DFT results

Calculations on B<sub>2</sub>O<sub>9</sub>S<sub>2</sub> in C2, no. 5 with r2SCAN+rVV10 yield a depth of the hole polaron level of 2.94 eV and a self-trapping energy for holes of 1.16 eV.

With r2SCAN, we obtain for CCa<sub>2</sub>Cl<sub>2</sub>N<sub>2</sub> in C2/m, no. 12 a depth of the hole polaron level of 1.49 eV and a self-trapping energy for holes of 0.59 eV.

Calculations on α-B<sub>3</sub>NdO<sub>6</sub> with r2SCAN yield a depth of the hole polaron level of 1.94 eV and a self-trapping energy for holes of 0.61 eV.

With r2SCAN, we obtain for Li2SnF6 in P42/mnm a depth of the hole polaron level of 4.05 eV and a self-trapping energy for holes of 1.61 eV.

With r2SCAN, we obtain for F<sub>4</sub>PmRb in P4/mmm, no. 123 a depth of the hole polaron level of 4.31 eV and a self-trapping energy for holes of 1.61 eV.

With r2SCAN, we obtain for ordered Sr<sub>0.25</sub>Ca<sub>0.75</sub>O in I4/mmm, no. 139 a depth of the hole polaron level of 1.18 eV.

With r2SCAN, we obtain for BaBr<sub>2</sub>O<sub>6</sub> in C2/c, no. 15 a depth of the hole polaron level of 2.54 eV and a self-trapping energy for holes of 0.87 eV.

Calculations on DyLiO<sub>2</sub> in Pnma, no. 62 with r2SCAN yield a depth of the hole polaron level of 1.62 eV and a self-trapping energy for holes of 0.54 eV.

Calculations on B<sub>2</sub>CaO<sub>6</sub>Sr<sub>2</sub> in C2/m, no. 12 with r2SCAN yield a depth of the hole polaron level of 2.01 eV and a self-trapping energy for holes of 0.78 eV.

Calculations on Bi2P4O13 in C2/c with r2SCAN yield a depth of the hole polaron level of 2.38 eV and a self-trapping energy for holes of 0.93 eV.